Calculated properties

Li4BiSe2I3 (R-3m, #166) was studied in r2SCAN+D4, where its volume per atom equals 25 Å³ per atom.
Within r2SCAN+rVV10, ScTeBr (R3m, #160) is found to have a net spin moment of 0.0 μB per atom.
Within DFT (r2SCAN), CsZn2AlTe4 (P2, #3) is found to have a formation energy of -0.7 eV/atom.
K3VO3S (P21/m, #11) was studied in DFT-PBE, where its net spin moment equals 0.0 μB per atom.
Within DFT (r2SCAN), CsNa2H3 (I4/mmm) is found to have a calculated bandgap of 3.4 eV.
Within r2SCAN+rVV10, Lu2MgSe4 (I-4m2) is found to have a formation energy of -1.8 eV/atom.
Within PBEsol with Hubbard-I f levels, Eu2TiO4 (I4/mmm) is found to have a calculated Eg in the Hubbard-I limit (zero or 4f-level-limited) of 1.7 eV.
defect chalcopyrite CdGa2S4 was studied in r2SCAN+rVV10, where its calculated smallest direct gap equals 2.76 eV. Experimentally, it has a smallest direct gap of 3.44 eV (direct, optical absorption).